Computed values

1. MoSnGe₂ (Pmc2₁, #26), with the lattice vectors of SnPbGe₂: r2SCAN density of states N(E) averaged over approximately E_F ± 0.2 eV 0.265 states/eV per atom, degree of spin polarisation around E_F 54.49 %, largest single-site spin moment (m_max) 1.821 Bohr magnetons
2. Ba2Au2Sn (Immm), +3% biaxial strain in the (100) plane, other dimensions held: HSE06 density of states N(E) averaged over approximately E_F ± 0.2 eV 0.279 states/eV per atom, E_strain 14.83 meV atom⁻¹, average in-plane stress (σ_xx + σ_yy)/2 (tensile > 0) 2.332 GPa
3. Zr7Mo (P4/mmm): PBEsol density of states N(E) averaged over approximately E_F ± 0.2 eV 1.551 states/eV per atom
4. C15 Co₂Nb (Fd3̄m, #227): r2SCAN density of states N(E) averaged over approximately E_F ± 0.2 eV 1.474 states/eV per atom
5. TiCu3 (Fm-3m): PBEsol density of states N(E) averaged over approximately E_F ± 0.2 eV 0.731 states/eV per atom, ⟨v_F⟩ 3.340 10⁵ m/s, G_H 45.08 GPa, Young's modulus (Voigt–Reuss–Hill average) 123.7 GPa, elastic modulus C11 175.9 GPa, elastic modulus C12 153.4 GPa
6. Cu₄TiAgPt₄ (Pmmm, #47), -4.5% biaxial strain parallel to (100), zero out-of-plane strain: PBEsol density of states N(E) averaged over approximately E_F ± 0.2 eV 0.467 states/eV per atom, E_strain 92.43 meV atom⁻¹, average in-plane stress (σ_xx + σ_yy)/2 (tensile > 0) -27.09 GPa
7. Zr₃C₂ (P3̄m1, #164): HSE06 density of states N(E) averaged over approximately E_F ± 0.2 eV 0.433 states/eV per atom
8. In₂NiLaSi (Imm2, #44), with the lattice vectors of LaPdIn₂Si: WC density of states N(E) averaged over approximately E_F ± 0.2 eV 0.308 states/eV per atom
9. MoWGe4 (Cmmm), at 3 GPa: SCAN+rVV10 density of states N(E) averaged over approximately E_F ± 0.2 eV 0.153 states/eV per atom
10. MoV₆ (R3̄, #148), +3% biaxial strain parallel to (0001), zero out-of-plane strain: r2SCAN density of states N(E) averaged over approximately E_F ± 0.2 eV 1.498 states/eV per atom, E_strain 31.08 meV atom⁻¹, average in-plane stress (σ_xx + σ_yy)/2 (tensile > 0) 11.34 GPa
11. GaTiAs (P4/nmm, #129): HSE12s density of states N(E) averaged over approximately E_F ± 0.2 eV 0.572 states/eV per atom
12. Rh₂MgSrGe₂ (P3̄m1, #164), with the lattice vectors of CaMgRh₂Ge₂: LDA density of states N(E) averaged over approximately E_F ± 0.2 eV 0.506 states/eV per atom
13. HgGe₂Sn₂Te₅ (Imm2, #44): r2SCAN density of states N(E) averaged over approximately E_F ± 0.2 eV 0.277 states/eV per atom
14. IrCoGe₂ (Pmn2₁, #31), uniaxially strained by +1% along [010]: r²SCAN+SOC density of states N(E) averaged over approximately E_F ± 0.2 eV 0.701 states/eV per atom
15. InAuTe₄ (C2/m, #12), +3% biaxial strain parallel to (001), zero out-of-plane strain: PBEsol density of states N(E) averaged over approximately E_F ± 0.2 eV 0.539 states/eV per atom, E_strain 20.60 meV atom⁻¹, average in-plane stress (σ_xx + σ_yy)/2 (tensile > 0) 3.559 GPa
16. TaCuGe2 (P4/nmm): PBEsol density of states N(E) averaged over approximately E_F ± 0.2 eV 0.256 states/eV per atom, G_H 82.12 GPa, Young's modulus (Voigt–Reuss–Hill average) 211.0 GPa, elastic modulus C11 256.1 GPa, elastic modulus C12 135.2 GPa, elastic modulus C13 114.2 GPa